Calculated properties

SrAg2Zn2 (P4/nmm) by optB88-vdW => density of states within about 0.2 eV of the Fermi energy 0.490 states/eV per atom